Simulation summary

Crystal; Space group; Case; Theory; Remark; Result
Cs3PS3; R3m; -0.75% [1-100] uniaxial strain; DFT-PBEsol; -; "energy difference ΔE with respect to the unstrained lattice 0.085 meV/atom; uniaxial normal stress (compression negative) -0.113 GPa"
Cs2P2SO5; Imm2; (001) in-plane biaxial strain of -2%; DFT-PBEsol; -; "energy difference ΔE with respect to the unstrained lattice 1.870 meV/atom; mean in-plane stress (negative in compression) -0.656 GPa"
TeSe2; C2; (010) in-plane biaxial strain of -0.75%; PET-OMAD-S+D3(BJ) (machine-learned potential); doubtful: it relaxed to a cell whose proportions differ from the given one's by over 8%; "energy difference ΔE with respect to the unstrained lattice -11.42 meV/atom; mean in-plane stress (negative in compression) 0.030 GPa"
Se4O9; R-3; -3% biaxial strain in the (0001) plane, other dimensions held; r2SCAN+D3(BJ); -; "energy difference ΔE with respect to the unstrained lattice 9.235 meV/atom; mean in-plane stress (negative in compression) -4.915 GPa"